## Zr3O4S2 (space group P-3m1)
r²SCAN results
crystal density: 4.81 g cm⁻³
E_hull (compound itself excluded from the hull): 64 meV per atom
cohesive energy of the solid: 6.86 eV/atom

## RaSrTi2O6 (space group Cmc21)
r²SCAN results
crystal density: 5.82 g cm⁻³
cohesive energy of the solid: 6.28 eV/atom

## HfCoB4 (space group Cmmm)
r²SCAN results
crystal density: 9.08 g cm⁻³
E_hull (compound itself excluded from the hull): 24 meV per atom
cohesive energy of the solid: 6.58 eV/atom
N(E_F): 0.34 per eV per atom

## B2 AuZn (space group Pm-3m)
r²SCAN results
crystal density: 13.93 g cm⁻³
E_hull (compound itself excluded from the hull): 14 meV per atom
N(E_F): 0.23 per eV per atom

## CsPr2CuTe4 (space group Cmcm)
PBE results
crystal density: 5.67 g cm⁻³
E_hull (compound itself excluded from the hull): 11 meV per atom

## Tl4Cr8O25 (space group P1)
r2SCAN+U results
crystal density: 4.58 g cm⁻³
E_hull (compound itself excluded from the hull): 35 meV per atom

## NbFe (space group Pm-3m), no spin
r²SCAN results
crystal density: 8.82 g cm⁻³
cohesive energy of the solid: 5.26 eV/atom
N(E_F): 2.33 per eV per atom

## FeF2 (space group P2/m)
r2SCAN+U+rVV10 results
crystal density: 4.30 g cm⁻³
measured: FeF2 (rutile, P42/mnm): density = 4.28 g/cm³

## Cs2InAsCl6 (space group Fm-3m)
r2SCAN+rVV10 results
crystal density: 3.59 g cm⁻³
E_hull (compound itself excluded from the hull): 190 meV per atom
cohesive energy of the solid: 3.06 eV/atom

## ThIrSi (space group I41md)
PBE results
crystal density: 11.88 g cm⁻³
E_hull (compound itself excluded from the hull): -18 meV per atom
cohesive energy of the solid: 7.08 eV/atom
N(E_F): 0.80 per eV per atom

## NaCuFe2Se3S (space group Cm)
r²SCAN results
crystal density: 4.05 g cm⁻³
E_hull (compound itself excluded from the hull): 19 meV per atom
cohesive energy of the solid: 3.71 eV/atom

## YbAgAs (space group P-62m)
r²SCAN results
crystal density: 9.44 g cm⁻³
cohesive energy of the solid: 3.50 eV/atom
N(E_F): 0.05 per eV per atom

## Cu2CoGeS4 (space group I-42m)
r²SCAN results
crystal density: 4.43 g cm⁻³
E_hull (compound itself excluded from the hull): -6 meV per atom
cohesive energy of the solid: 3.98 eV/atom
measured: density = 4.348 g/cm³ (tetragonal, from X-ray lattice parameters)

## Cs2AgCuF6 (space group Fm-3m)
r2SCAN+rVV10 results
crystal density: 5.74 g cm⁻³
E_hull (compound itself excluded from the hull): -29 meV per atom
cohesive energy of the solid: 3.71 eV/atom

## MgTiF6 (space group R-3), ISPIN = 1
r²SCAN results
crystal density: 2.92 g cm⁻³
cohesive energy of the solid: 5.22 eV/atom

## Cs2LiAs (space group Cmcm)
r²SCAN results
crystal density: 3.83 g cm⁻³
E_hull (compound itself excluded from the hull): -10 meV per atom
cohesive energy of the solid: 2.03 eV/atom

## NaNiCrF6 (space group R3)
PBE results
crystal density: 3.57 g cm⁻³
E_hull (compound itself excluded from the hull): 28 meV per atom
cohesive energy of the solid: 4.24 eV/atom

## LaPS (space group P21/m)
r2SCAN+rVV10 results
crystal density: 4.84 g cm⁻³
E_hull (compound itself excluded from the hull): -69 meV per atom
cohesive energy of the solid: 5.54 eV/atom

## K2CuMnCl6 (space group Pbam)
r2SCAN+rVV10 results
crystal density: 2.96 g cm⁻³
E_hull (compound itself excluded from the hull): 0 meV per atom
cohesive energy of the solid: 3.42 eV/atom

## Ca2Fe2O5 (space group Ima2)
r2SCAN+U results
crystal density: 4.04 g cm⁻³
E_hull (compound itself excluded from the hull): -14 meV per atom
measured: Ca2Fe2O5 (orthorhombic, Pnma): density = 4026 kg/m³ (X-ray density)

## Li7AlSi (space group P3m1)
PBE results
crystal density: 1.21 g cm⁻³
E_hull (compound itself excluded from the hull): 29 meV per atom
cohesive energy of the solid: 2.29 eV/atom
N(E_F): 0.31 per eV per atom

## FeTiO3Br (space group Pmm2)
r2SCAN+U+rVV10 results
crystal density: 4.40 g cm⁻³
E_hull (compound itself excluded from the hull): 114 meV per atom

## NaC10 (space group Cmmm)
r2SCAN+rVV10 results
crystal density: 2.02 g cm⁻³
cohesive energy of the solid: 7.09 eV/atom
N(E_F): 0.186 per eV per atom

## LiAlTe2 (space group P41212)
r2SCAN+rVV10 results
crystal density: 3.90 g cm⁻³
E_hull (compound itself excluded from the hull): 47 meV per atom
cohesive energy of the solid: 3.37 eV/atom